First-principles data

Compound; Case; Method; Remark; Result
the reactant complex of the gas-phase ligand exchange Pt(MeCp)(CH3)3 + AlH(CH3)2 → PtH(MeCp)(CH3)2 + Al(CH3)3; singlet; ωB97X-D3(BJ); -; "ΔS with respect to the free reactants at 298 K and 1 bar -192.1 J/(mol K); internuclear distance R(Pt–Al) of the additional bond between the two reactant fragments 2.94 Å; MBO of the extra Pt–Al bond between the two reactants 0.15; internuclear distance R(C–Al) of the additional bond between the two reactant fragments 2.15 Å; MBO of the extra C–Al bond between the two reactants 0.52; Hirshfeld charge of the first reactant fragment 0.15 e"
HfCp2Me2 adsorbed on Si(100)-(2×1), with one Cl on each dimer atom; coverage 0.85 per nm², reacted: split into HfC11H13Cl (with Cl from the surface, unbound) and CH3 (on Si), 1 Hf-C bond opened; RPBE-D3//r2SCAN+rVV10; "not checked against measurements; other products may be lower"; reactive adsorption energy relative to the gas-phase molecule (negative = exothermic) -1.79 eV
electron-attachment-induced cleavage of vapor-phase CHF₂O into neutral CHF₂ and the atomic oxygen anion; parent molecule: difluoromethoxy radical; ωB97M-V//ωB97X-D3(BJ); not checked against measurements; thermochemical threshold Eth(0 K) 2.86 eV
Cu_Si at the CoSi₂(111) (Si-terminated)/TaN(0001) (WC-type, Ta-terminated) coincidence interface; substituting on the most open Si site, one solute atom per 0.86 nm², matched at 7:12 surface cells, rotated by 10.9°, TaN strained by -2.2% and -2.2%; r²SCAN; "not checked against measurements; an idealized interface, with no sites tried inside the TaN"; E_seg relative to a substitutional site in bulk CoSi₂ (negative if bound) 0.33 eV